Compound, Symmetry, System, Functional, Remark, Result
alpha-quartz SiO2, P3221, "As on Si's site, in the growth that favours it most, with chemical potentials relative to the elements of -1.51 eV for As and -6.86 eV for Si", r²SCAN with HSE06 band edges, not checked against measurements, formation energy with Fermi level at valence band top (charge +1) -2.37 eV; formation energy with Fermi level at valence band top (charge 0) 1.87 eV; formation energy with Fermi level at valence band top (charge -1) 6.27 eV; formation energy with Fermi level in mid gap 1.53 eV
3R-InSe, -, "Si at an interstitial site (Si_i), in the growth that favours it most, with chemical potentials relative to the elements of 0 eV for Si", r²SCAN+rVV10 with HSE06 band edges, a lower state may be missing; an unsure finite-size correction; not checked against measurements, formation energy with Fermi level at valence band top (charge +3) 2.52 eV
triclinic ordered Hf0.5Zr0.5O2, P-1, "C at the Zr position (C_Zr), an ordered alloy, in the growth that favours it most, with chemical potentials relative to the elements of -1.89 eV for C and -9.04 eV for Zr", r²SCAN with HSE06 band edges + a polaron self-interaction correction, not checked against measurements, formation energy with Fermi level at valence band top (charge +1) 1.17 eV
zinc-blende SiC, -, "Ca at the C position (Ca_C), with the pure elements as reservoirs", HSE06, not checked against measurements, formation energy with Fermi level at valence band top (charge 0) 10.40 eV
diamond-cubic Ge, Fd-3m, "Cu on Ge's site, in the growth that favours it most, with chemical potentials relative to the elements of 0 eV for Cu and 0 eV for Ge", r²SCAN with HSE06 band edges + a hydrogenic model with r²SCAN's band mass, an unsure finite-size correction; not checked against measurements, formation energy with Fermi level at valence band top (charge 0) 1.95 eV
diamond cubic Si, Fd-3m, "substitutional O (O_Si), in the growth that favours it most, with chemical potentials relative to the elements of -4.53 eV for O and 0 eV for Si", r²SCAN with HSE06 band edges, not checked against measurements, formation energy with Fermi level at valence band top (charge 0) 4.07 eV; formation energy with Fermi level at valence band top (charge -1) 4.96 eV; formation energy with Fermi level at valence band top (charge -2) 6.44 eV; formation energy with Fermi level in mid gap 4.07 eV
alpha-SnO, -, "N at an interstitial site (N_i), in the growth that favours it most, with chemical potentials relative to the elements of -1.03 eV for N", r²SCAN+rVV10 with HSE06 band edges, an unsure finite-size correction; a lower state may be missing; not checked against measurements, formation energy with Fermi level at valence band top (charge -1) 2.95 eV; formation energy with Fermi level in mid gap 2.82 eV
ferroelectric orthorhombic HfO2, -, "Pd at the Hf position (Pd_Hf), in the growth that favours it most, with chemical potentials relative to the elements of -0.08 eV for Pd and -9.15 eV for Hf", r²SCAN with HSE06 band edges, not checked against measurements, formation energy with Fermi level at valence band top (charge -4) 15.29 eV; formation energy with Fermi level in mid gap 1.03 eV
normal spinel MgAl2O4, -, "As at an interstitial site (As_i), in the growth that favours it most, with chemical potentials relative to the elements of 0 eV for As", r²SCAN with HSE06 band edges, a lower state may be missing; not checked against measurements, formation energy with Fermi level at valence band top (charge +2) 1.35 eV; formation energy with Fermi level at valence band top (charge +1) 5.30 eV; formation energy with Fermi level at valence band top (charge 0) 9.34 eV; formation energy with Fermi level at valence band top (charge -1) 14.52 eV; formation energy with Fermi level at valence band top (charge -2) 20.54 eV; formation energy with Fermi level in mid gap 8.54 eV
cuprite (Cu2O), -, "Sr at the Cu position (Sr_Cu), in the growth that favours it most, with chemical potentials relative to the elements of -4.53 eV for Sr and 0 eV for Cu", r²SCAN with HSE06 band edges, not converged with the cell's size; not checked against measurements, formation energy with Fermi level at valence band top (charge +1) 0.78 eV; formation energy with Fermi level in mid gap 1.79 eV
zinc-blende GaP, F-43m, "Ge on Ga's site, in the growth that favours it most, with chemical potentials relative to the elements of -0.05 eV for Ge and -1.05 eV for Ga", r²SCAN with HSE06 band edges, not checked against measurements, formation energy with Fermi level at valence band top (charge +1) -0.79 eV; formation energy with Fermi level at valence band top (charge -1) 3.31 eV; formation energy with Fermi level in mid gap 0.34 eV
3R-MoS2, R3m, "interstitial P, in the growth that favours it most, with chemical potentials relative to the elements of 0 eV for P", r²SCAN+rVV10 with HSE06 band edges, a lower state may be missing; an unsure finite-size correction; not checked against measurements, formation energy with Fermi level at valence band top (charge +3) 3.25 eV
anatase TiO2, -, "Br at the O position (Br_O), with the pure elements as reservoirs", HSE06, an unsure finite-size correction; not checked against measurements, formation energy with Fermi level at valence band top (charge +7) -6.58 eV
cubic Y2O3, -, "N at an interstitial site (N_i), in the growth that favours it most, with chemical potentials relative to the elements of -1.03 eV for N", r²SCAN with HSE06 band edges, a lower state may be missing; not checked against measurements, formation energy with Fermi level at valence band top (charge +3) 0.36 eV; formation energy with Fermi level at valence band top (charge +2) 1.09 eV; formation energy with Fermi level at valence band top (charge +1) 2.94 eV; formation energy with Fermi level at valence band top (charge 0) 4.83 eV; formation energy with Fermi level at valence band top (charge -1) 7.76 eV; formation energy with Fermi level at valence band top (charge -2) 11.41 eV
C, Fd-3m, "Mg on C's site, in the growth that favours it most, with chemical potentials relative to the elements of -0.03 eV for Mg and 0.12 eV for C", r²SCAN with HSE06 band edges, not converged with the cell's size; an unsure finite-size correction; not checked against measurements, formation energy with Fermi level at valence band top (charge -2) 16.82 eV
monoclinic Ga2O3, -, "Na at the Ga position (Na_Ga), on the 4i site with 6 O neighbours at a mean 1.99 Å, in the growth that favours it most, with chemical potentials relative to the elements of -2.47 eV for Na and -3.57 eV for Ga", r²SCAN with HSE06 band edges, not checked against measurements, formation energy with Fermi level at valence band top (charge 0) 5.44 eV; formation energy with Fermi level at valence band top (charge -2) 7.36 eV; formation energy with Fermi level in mid gap 3.16 eV